Computed values

Within DFT-r2SCAN, a C atom occupying an O lattice site in zincite (zinc(II) oxide) (charge +4, C relaxed off the site, like an interstitial beside a vacancy) is found to have an interatomic distance between C and the closest of the oxygen atoms neighboring it or its unrelaxed position of 1.15 Å, an interatomic distance between C and the closest of the zinc atoms neighboring it or its unrelaxed position of 2.09 Å, an interatomic distance from C to each of its 2nd to 3rd nearest Zn among the neighbours of C and of its original site of 3.17 Å and a d(C–Zn) for the 4th closest Zn atom among the neighbours of C and of its initial site of 4.26 Å.